[PBEsol] hafnium(IV) oxide(001) slab (Pbca), 5.1 Å film: ionization energy = 7.3 eV
[PBE] Sn3Te2 (P21/m): volume = 33 Å³/atom
[PET-OMat-S (machine-learned potential)] HfNb3O8 (Pmmm): shear modulus (Hill average) = 94.32 GPa, Young's modulus (Hill average) = 247.0 GPa, highest zone-centre vibration of the computed cell = 751.8 cm⁻¹, Poisson's ratio (Hill average) = 0.309, longitudinal speed of sound in a polycrystal = 7.251 km/s, transverse speed of sound in a polycrystal = 3.808 km/s
[LDA] FeB-type TiSi (Pnma), (010) surface, 7.2 Å film: work function = 4.2 eV
[LDA] ZrTiGe2 (P-6m2), (11-20) surface, 7.9 Å film (remark: doubtful: it includes the strain energy of another functional's geometry): surface energy = 2.1 J/m2
[PBEsol] Al3As2Sb (P3m1), neutral As_Sb defect, 54-atom cell: calculated widest gap near the Fermi level = 0.741 eV, calculated gap between filled and empty levels = 0.741 eV
[PBE] RhAl, (110) film, about 8 Å thick: lattice constant a = 3.010 Å, lattice constant b = 4.256 Å, mean distance to the nearest neighbour = 2.556 Å, height between the outermost atoms = 6.450 Å
[PBEsol] vanadium diboride (Cmmm): lattice constant a = 2.982 Å, lattice constant b = 5.164 Å, lattice constant c = 2.986 Å, density = 5.241 g/cm³, mean distance to the nearest neighbour = 1.907 Å, mean distance from V to its 12 nearest neighbours = 2.279 Å; vs experiment: VB2 (hexagonal, P6/mmm): density 5.1 g/cm³ (X-ray)
[PET-OMAD-S (machine-learned potential)] NaIn (Fd-3m), (001) surface, 5.6 Å film: surface energy = 0.5 J/m2
[PBE] β1-NiZn(110) slab, 7.7 Å film: work function = 4.5 eV
[PBE] LaSbTe (P4/nmm), (100) surface, 6.6 Å film: work function = 4.3 eV
[PBE] InGa2As3(110) slab (Cmc21), 12.0 Å film: ionization energy = 5.0 eV
[LAK] ordered Ge0.5Si2.5N4 (Pm), neutral V_N defect (site 1 of 8), 28-atom cell, from the pure elements (remark: doubtful: it includes the strain energy of another functional's geometry): defect formation energy = 5.7 eV
[PBE] SnGe4Si (P3m1), neutral Ge_Si defect, 24-atom cell, from the pure elements (remark: doubtful: it includes the strain energy of another functional's geometry): defect formation energy = -0.1 eV
[rev-vdW-DF2] PbSn2O3 (P21/m): lattice constant a = 6.238 Å, lattice constant b = 3.995 Å, lattice constant c = 9.097 Å, density = 7.240 g/cm³, mean distance to the nearest neighbour = 2.198 Å, β of the conventional cell = 94.63 °
[LDA] γ-HMnO2 (P21/c), N_O defect (3-fold site), 1 in 16: net spin moment of the cell = 1 μB, largest spin moment on one atom = 3.797 μB